Computed values

When BiSeBr (space group P3m1) is calculated with rev-vdW-DF2, the median energy of optical transitions is 3.583 eV.
When CsSrBi (space group P4/nmm) is calculated with HSE06+BSE, the median energy of optical transitions is 2.904 eV.
When BaSrAgBi (space group F-43m) is calculated with HLE17, the median energy of optical transitions is 1.091 eV.
When hexagonal diamond Si (space group P63/mmc) is calculated with r2SCAN, the median energy of optical transitions is 4.199 eV and the energy relative to the P43212 phase is -194.8 meV/atom.
When ordered Ge1.5Si1.5C (space group Pmm2) (-3.6% uniaxial strain along [001], other dimensions held) is calculated with r2SCAN, the median energy of optical transitions is 4.682 eV, the strain-induced change in total energy is 14.38 meV/atom and the uniaxial normal stress (compression negative) is -8.055 GPa.
We ran PBEsol on Cu2HgSiSSe3 (space group Cm) and found that its median energy of optical transitions is 3.049 eV.
We ran HSE06+BSE on Li2TaBiO6 (space group R3) (+4.5% shear strain between [0001] and [11-20]) and found that its median energy of optical transitions is 6.097 eV.
When Cd2LuSbO6 (space group C2/m) is calculated with PBEsol, the median energy of optical transitions is 7.768 eV.
When SrCu2GeS4 (space group I-42m) is calculated with r2SCAN, the median energy of optical transitions is 5.609 eV.
When NaGaTe2 (space group P-4m2) (-1% biaxial strain in the (001) plane) is calculated with PBEsol, the median energy of optical transitions is 4.106 eV, the strain-induced change in total energy is 1.209 meV/atom and the average in-plane stress (σxx + σyy)/2 (tensile > 0) is -0.507 GPa.
We ran LAK on Al4CO4 (space group Cmc21) and found that its median energy of optical transitions is 10.09 eV.
We ran r2SCAN on BiPO4 (space group I41/amd) and found that its median energy of optical transitions is 8.502 eV.
We ran HSE06+BSE on SnPbMg2Se2Te2 (space group P3m1) (-3% biaxial strain in the (0001) plane, other dimensions held) and found that its median energy of optical transitions is 3.838 eV.
When CaSF6 (space group C2/m) is calculated with r2SCAN, the median energy of optical transitions is 9.092 eV.
When Ta3SBr7 (space group Cm) is calculated with OFR2, the median energy of optical transitions is 4.759 eV.
When perovskite YScO3 (-3% uniaxial strain along [001], other dimensions held) is calculated with r2SCAN, the median energy of optical transitions is 9.112 eV, the strain-induced change in total energy is 11.12 meV/atom and the uniaxial normal stress (compression negative) is -9.220 GPa.
When SrCuSeF (space group P4/nmm) is calculated with r2SCAN, the median energy of optical transitions is 6.097 eV.
We ran r2SCAN on SrAg2GeO4 (space group I222) and found that its median energy of optical transitions is 7.225 eV.
When AgAlGeS4 (space group P1) is calculated with PBE0, the median energy of optical transitions is 7.722 eV.
When NaGaPH (space group P63mc) is calculated with PBEsol, the median energy of optical transitions is 4.417 eV.
When SiH4 (space group C2/c) (at 6 GPa) is calculated with r2SCAN+D3(BJ), the median energy of optical transitions is 8.671 eV.
We ran GW (G₀W₀@r2SCAN) on LaAlSe2 (space group Cm) and found that its median energy of optical transitions is 4.932 eV.
When Sc6TeO12 (space group R-3) (at 8 GPa) is calculated with TM, the median energy of optical transitions is 8.402 eV.
When In4AlP4Sb (space group Imm2) (+1.5% biaxial strain in the (001) plane) is calculated with PBEsol, the median energy of optical transitions is 3.693 eV, the strain-induced change in total energy is 3.019 meV/atom and the average in-plane stress (σxx + σyy)/2 (tensile > 0) is 1.235 GPa.